Calculated properties

- Ta2O5 [Pmmn], N substituting for O (site 3 of 3), 10% N: PBEsol (remark: doubtful: the moment doesn't fit the electron count, so bands are partly filled on this k-mesh) net spin moment of the cell 0.714 μB, largest spin moment on one atom 0.361 μB
- W4S3Se5 [P3m1], As substituting for Se (site 3 of 5), 1 in 15: r²SCAN+D3(BJ) (remark: doubtful) net spin moment of the cell 0.242 μB, largest spin moment on one atom 0.037 μB
- WMoO6 [P4cc], V substituting for W, 1 in 4: r²SCAN (remark: doubtful) net spin moment of the cell 0.951 μB
- Ti2CrN3 [P-3m1], W substituting for Ti, 25% W: HSE06 net spin moment of the cell 4.891 μB, largest spin moment on one atom 2.772 μB
- trigonal CdZn$_2$S$_3$ [P3m1], neutral V$_{Cd}$ (site 1 of 2), 36 atoms/cell: PBE (remark: doubtful: the moment doesn't fit the electron count, so bands are partly filled on this k-mesh) net spin moment of the cell 0.760 μB, largest spin moment on one atom 0.084 μB
- tetragonal HfZr$_3$O$_8$ [I-42m], Nb$_{Zr}$ (site 1 of 2), 1 out of 12: PBEsol net spin moment of the cell 1 μB
- hexagonal PbSi$_2$C$_3$ [P6$_3$mc], B$_{C}$ (next to 1 Si), 1 out of 18: WC (remark: doubtful) net spin moment of the cell 0.170 μB, largest spin moment on one atom 0.041 μB
- α-Si$_3$N$_4$ [P31c], Ga$_{Si}$ (site 2 of 2), 1 out of 12: LDA (remark: doubtful) net spin moment of the cell 0.438 μB, largest spin moment on one atom 0.065 μB